We ran WC on the (11-20) surface of CdSnTe2 [R-3m] (6.7 Å film) (remark: doubtful: it includes the strain energy of another functional's geometry) and found that its surface energy per unit area is 0.4 J m-2.

When tetragonal VTaC2 (110) [P4/mmm] (8.6 Å thick) is calculated with SevenNet-l3i5 (machine-learned potential), the surface energy per unit area is 1.7 J m-2.

When antifluorite rubidium selenide (110) (23.0 Å thick) is calculated with r2SCAN, the ionization energy is 3.5 eV.

When a V_Si[0] center in zinc silicate-II (supercell size: 28 atoms) is calculated with PBEsol, the average outward movement of the atoms coordinating the defect site is 0.161 Å and the maximum host-atom displacement is 0.393 Å.

When an ultrathin sheet of Hf3ZrSe5S3 is calculated with PBE, the conduction-band effective mass is 0.34 m_e.

When rhombohedral Zr2GeSi3N8 [R-3m] is calculated with PBEsol, the conduction-band effective mass is 0.58 m_e.

When an Al_Ni[0] center in tetragonal PtNiCuAl3 [P4mm] (supercell size: 24 atoms) is calculated with r2SCAN (remark: doubtful: the result may have an error that comes from the set-up or the analysis), the average outward movement of the atoms coordinating the defect site is 0.043 Å.

When orthorhombic Ge3Si5 [Pmm2] (biaxially strained by +1.5% in the (001) plane) is calculated with GFN1-xTB (tight binding), the calculated HOMO-LUMO energy gap ΔEHL is 0.133 eV.

We ran PBEsol on orthorhombic BaSrZrSnO6 [Pmmm] and found that its calculated electronic band gap is 3.5 eV.

We ran SevenNet-l3i5 (machine-learned potential) on monoclinic InAlO3 [C2/m] and found that its E_form is -2.3 eV/atom.

We ran PBE on a Ge_Al center (next to 6 Al and 6 Zn) in monoclinic Zn2Al5 [C2/m] (6.67% Ge-doped) and found that its density of states N(E) averaged over approximately EF ± 0.4 eV is 0.377 states/eV per atom.

When perovskite KNiF3 [Pm-3m] is calculated with r2SCAN, the lattice parameter a is 4.007 Å, the theoretical density is 3.995 g/cm^3, the mean nearest-neighbour (NN) spacing is 2.169 Å and the avg. distance from Ni to its 6 NNs is 2.003 Å. As measured, it has a = 4.013 Å (perovskite, 298 K, X-ray powder diffraction) and a density of 3.986 g/cm³ (cubic perovskite, 298 K, X-ray density).